Simulation summary

amorphous Ga-Zn oxide (Ga:Zn = 5:1), O atom (bonded to 3 Ga; 3.18 Å from the defect) at interstitial H (charge +1; as a hydroxyl; nearest metals Ga at 2.4 Å, Zn at 2.5 Å, Ga at 3.0 Å, Ga at 3.1 Å and Ga at 3.2 Å) by DFT-r2SCAN (remark: such values missed their lab check; a learned potential made the glass) → ¹⁷O quadrupolar coupling constant C_Q 5.48 MHz, quadrupolar asymmetry parameter η_Q 0.14
amorphous In-Ga-Zn-O (In:Ga:Zn = 1:3:2), O atom (bonded to 1 Ga and 3 Zn at 1.89 to 2.35 Å), undefected host, quenched structure no. 6 by LAK on r2SCAN geometries (remark: such values missed their lab check; a learned potential made the glass) → ¹⁷O quadrupolar coupling constant C_Q 3.30 MHz
amorphous ternary oxide containing indium and zinc in a mole ratio of 2 to 1, O atom (bonded to 3 In and 1 Zn; 3.29 Å from the defect) at an O vacancy with one H 3.8 Å away (charge -1; as H on metal; the missing O was bonded to 3 In and 1 Zn; the metals nearest to the vacant site are Zn at 1.8 Å, In at 1.8 Å, In at 2.2 Å, Zn at 2.9 Å and In at 3.2 Å) by LAK on r2SCAN geometries (remark: such values missed their lab check; a learned potential made the glass; it may ionize in a larger cell; metals trap two of the electrons, and in HSE06 such forms are almost never as stable as charge +1) → ¹⁷O quadrupolar coupling constant C_Q -1.03 MHz
amorphous ternary oxide containing gallium and zinc in a mole ratio of 2 to 1, O atom (bonded to 2 Ga and 1 Zn; 2.95 Å from the defect) at interstitial H (charge -1; as H on metal; nearest metals Ga at 1.6 Å, Zn at 1.8 Å, Zn at 3.0 Å, Ga at 3.4 Å and Ga at 3.4 Å) by HSE06 on r2SCAN geometries (remark: such values missed their lab check; a learned potential made the glass; usually not the lowest form at this charge) → ¹⁷O quadrupolar coupling constant C_Q 5.94 MHz